DFT results

r2SCAN predicts that the (10-10) surface of Co2Al2Si (P-3m1) (ending in Si over CoAl) has a work function of 4.53 eV.
r²SCAN+rVV10 with HSE06 band edges predicts that an Er atom occupying a Cd lattice site (Er_Cd) in CsCdAsSe₃ (P2₁/c) (Δμ at the growth limit of lowest defect ΔHf) has a formation energy with Fermi level in mid gap of 1.20 eV.
r2SCAN gives the (110) surface of LiZnN (F-43m) (ending in LiZnN over LiZnN, from the bulk band edges) an electron affinity of 2.78 eV.
r²SCAN with HSE06 band edges gives a Mg monovacancy (V_Mg) in ordered Mg₀.₇₅Zn₀.₂₅O (Cmmm) (on the 2a site, fractional coordinates 0, 0, 0) a transition level above valence band (-1/-2) of 1.69 eV and a transition level below conduction band (-1/-2) of 3.60 eV.
HSE06 predicts that Ag vacancy in Ag2BeSnSe4 (I-4) (site 2a at 0 0 0) has a transition level above valence band (0/-1) of 0.06 eV and a transition level below conduction band (0/-1) of 1.37 eV.
r²SCAN+rVV10 predicts that the (100) face of ZrSe₂S (P2₁/m) (Se-terminated, with S beneath, from the bulk band edges) has an electron affinity of 4.69 eV.
r²SCAN+rVV10 gives the (100) face of SrAs₂O₄ (C2) (terminated by 2 As, with 2 O beneath) a calculated gap at face of 4.15 eV.
HSE06 predicts that the (11-1) face of Ag₂Ga₂Te₃Se (C2) (AgTe-terminated, with GaTe beneath, from the bulk band edges) has an electron affinity of 4.21 eV.